According to r2SCAN on r2SCAN+rVV10 geometries, a surface Ru atom (bonded to O and 9 Ru, and to Mo of the adsorbate; 1.2 Å below the adsorbate-free surface's top heavy atom; one of 3 alike) beside reacted MoCl5 (split into Cl4Mo (on Ru) and Cl (on Ru)) on Ru(0001), with a quarter layer of O in hcp hollows (2×2) (coverage 0.99 per nm²) (remark: other products may be lower) has an atoms-in-molecules (AIM) charge on Ru in the ground state of 0.23 e, a Bader charge of Ru with the core hole (hole charge included) of -0.10 e and a highest minus lowest initial-state Ru 3d5/2 core-level shift (CLS) among like atoms of 0.10 eV.